We ran v2-sregTM on FeCoPt$_2$Ni$_3$ in #10 and found that its density of states within about 0.4 eV of the Fermi level is 0.990 states/eV per atom, its spin polarisation near the Fermi level is -63.55 % and its largest spin moment on one atom is 2.919 μB.
When a neutral Sr vacancy (13-fold site) in Sr6AgIn in C2/m (32-atom cell) is calculated with optB88-vdW, the density of states within about 0.4 eV of the Fermi level is 1.002 states/eV per atom.
We ran DFT-PBEsol on a neutral Ti-on-Mo antisite in Ti$_4$MoC$_4$N in #166 (supercell size: 40 atoms) and found that its density of states within about 0.4 eV of the Fermi level is 0.314 states/eV per atom.
When Al-site Sn in Y$_3$AlN in #221 (1 in every 8 substituted) is calculated with optB88-vdW, the density of states within about 0.4 eV of the Fermi level is 0.420 states/eV per atom.
When Hf substituting for Zr (site 1 of 2) in Zr3TiN4 in I4/mmm (16.7% Hf) is calculated with r2SCAN+SOC, the density of states within about 0.4 eV of the Fermi level is 0.375 states/eV per atom.
We ran vdW-DF2 on ScHfPd6 in P4/mmm and found that its density of states within about 0.4 eV of the Fermi level is 0.306 states/eV per atom.
We ran DFT-r2SCAN on a neutral vacant Ga site (site 4 of 5) in Sr$_2$MgGa$_7$ in #115 (supercell size: 30 atoms) and found that its density of states within about 0.4 eV of the Fermi level is 0.302 states/eV per atom.
We ran BEEF-vdW on Cu-site Li (7-fold site) in SrCu$_3$Ge$_2$ in #194 (1 in every 18 substituted) and found that its density of states within about 0.4 eV of the Fermi level is 0.394 states/eV per atom.
When Ta7MoSi4 in Imma (far pair) is calculated with DFT (LDA), the density of states within about 0.4 eV of the Fermi level is 0.643 states/eV per atom.
When Te-site P (next to 1 Cu and 2 Pd) in PdCuTe$_4$ in #10 (1 in every 32 substituted) is calculated with r2SCAN+SOC, the density of states within about 0.4 eV of the Fermi level is 0.492 states/eV per atom.
We ran DFT-HSE06 on CaMgZn$_2$Al$_2$ in #164 and found that its density of states within about 0.4 eV of the Fermi level is 0.312 states/eV per atom.
We ran r2SCAN+D3(BJ)-ATM on Sc$_3$SiSe$_2$ in #71 and found that its density of states within about 0.4 eV of the Fermi level is 0.328 states/eV per atom.
We ran DFT-r2SCAN on a neutral Si-on-Ge antisite in Ti$_3$Ni$_3$Ge$_2$Si in #189 (supercell size: 27 atoms) and found that its density of states within about 0.4 eV of the Fermi level is 0.648 states/eV per atom.
When Zr5NbCN5 in P4/mmm is calculated with DFT-HSE06, the density of states within about 0.4 eV of the Fermi level is 0.232 states/eV per atom.
When a neutral In vacancy (next to 6 In and 8 Pd) in HfPd5In4 in P4/mmm (40-atom cell) is calculated with DFT-PBEsol, the density of states within about 0.4 eV of the Fermi level is 0.435 states/eV per atom.
We ran HSE12s on Ca$_2$Ga$_2$Al$_5$ in #123 and found that its density of states within about 0.4 eV of the Fermi level is 0.279 states/eV per atom.
We ran DFT-r2SCAN on La$_2$MnAu$_3$Ge$_4$ in #115 and found that its density of states within about 0.4 eV of the Fermi level is 0.321 states/eV per atom, its spin polarisation near the Fermi level is 2.42 % and its largest spin moment on one atom is 4.090 μB.
We ran DFT-HSE06 on CrPt$_2$Pd in #123 and found that its density of states within about 0.4 eV of the Fermi level is 0.702 states/eV per atom, its spin polarisation near the Fermi level is 45.81 % and its largest spin moment on one atom is 3.541 μB.
When Sc$_3$GaO in #221 is calculated with v2-sregTM, the density of states within about 0.4 eV of the Fermi level is 0.646 states/eV per atom.
We ran DFT-PBEsol on Ta-site W (14-fold site) in Ta$_3$Cu$_2$ in #139 (16.7% W doping) and found that its density of states within about 0.4 eV of the Fermi level is 0.520 states/eV per atom.
When Sb-site Sn in Ba$_2$NiSbO$_6$ in #225 (1 in every 4 substituted) is calculated with DFT-HSE06, the density of states within about 0.4 eV of the Fermi level is 0.121 states/eV per atom.
We ran DFT-r2SCAN on a neutral vacant In site in ScCo$_2$In in #123 (supercell size: 32 atoms) and found that its density of states within about 0.4 eV of the Fermi level is 0.700 states/eV per atom.
We ran DFT-r2SCAN on Ga-site Pb in CrPt$_6$Ga in #123 (1 in every 4 substituted) and found that its density of states within about 0.4 eV of the Fermi level is 0.897 states/eV per atom, its spin polarisation near the Fermi level is 40.06 %, its net spin moment of the cell is 12.24 μB and its largest spin moment on one atom is 3.252 μB.
We ran DFT-r2SCAN on Sc-site Zr (11-fold site) in Sc$_6$RuP$_2$ in #157 (1 in every 18 substituted) and found that its density of states within about 0.4 eV of the Fermi level is 0.855 states/eV per atom.
We ran AM05 on a neutral Ge-on-W antisite (next to 3 Ge and 7 Si) in W$_3$GeSi$_5$ in #42 (supercell size: 27 atoms) and found that its density of states within about 0.4 eV of the Fermi level is 0.229 states/eV per atom.
We ran DFT-PBEsol on Sc substituting for Nb (7-fold site) in Nb5Te4 in I4/m (1 in 15) and found that its density of states within about 0.4 eV of the Fermi level is 0.594 states/eV per atom.
We ran DFT-r2SCAN on Ir-site Pt (14-fold site) in Zr$_3$Ir$_4$ in #148 (1 in every 16 substituted) and found that its density of states within about 0.4 eV of the Fermi level is 0.551 states/eV per atom.
We ran rMS-RPBEl on 4H-barium ruthenium trioxide and found that its density of states within about 0.4 eV of the Fermi level is 0.585 states/eV per atom.
We ran N12 on a neutral vacant O site (next to 2 Ir and 1 Ru) in RuIrO$_4$ in #65 (supercell size: 24 atoms) and found that its density of states within about 0.4 eV of the Fermi level is 0.572 states/eV per atom.
We ran r2SCAN+D3(BJ)-ATM on As-site P in BaInAs in #62 (25% P doping) and found that its density of states within about 0.4 eV of the Fermi level is 0.180 states/eV per atom.
We ran OFR2 on B20 PdAl and found that its density of states within about 0.4 eV of the Fermi level is 0.272 states/eV per atom.
When a neutral vacant Sn site in CoPt$_6$Sn in #123 (supercell size: 32 atoms) is calculated with DFT-r2SCAN, the density of states within about 0.4 eV of the Fermi level is 0.762 states/eV per atom, the net spin moment of the cell is 0.000 μB and the largest spin moment on one atom is 2.424 μB.